compound  case  functional  remark  result
the aqueous equilibrium [Cu(H2O)6]²⁺ + C6H4NO2⁻ ⇌ [Cu(C6H4NO2)(H2O)4]⁺ + 2 H2O  ligand, in any protonation state: picolinate  r2SCAN-D4/SMD//B3LYP-D4 with 12 explicit outer waters  the same calculation in ωB97M-V/SMD missed its lab check; the method's mean absolute error on like measurements is 1.9 log units  lg K for complex formation at 25 °C 10.5
α-quartz SiO2  gallium substituting for silicon (Ga_{Si}), net spin 1 μB at charge 0 and 0 μB at charge -1  HSE06  -  acceptor ionization energy (0/-) 1.39 eV; trap depth E_c − E_t (0/-) 6.43 eV
lone Cu adatom on Cu(100) capped with one pseudomorphic Ni monolayer  -  PBEsol  the same calculation in r2SCAN+rVV10 missed its lab check on metal adatoms; the added element's arrangement is assumed  adsorption energy referenced to the isolated gas-phase atom (negative if bound) -3.829 eV
non-crystalline Ga2O3  O atom (bonded to 3 Ga at 1.85 to 2.01 Å) (the higher in coupling of 2 such), defect-free, quenched sample 2  r²SCAN  such values missed their lab check; a learned potential made the glass  NQCC C_Q for ¹⁷O 4.84 MHz; η_Q 0.50